DFT results

| Formula | Space group | System | Functional | Energy relative to the unstrained structure [meV per atom] | Direction-averaged in-plane stress σip (positive for tension) [GPa] |
|---|---|---|---|---|---|
| PbCd3SeTe3 | Pmm2 | +1% biaxial strain in the (001) plane, other dimensions held | DFT (r2SCAN) | 1.424 | 0.754 |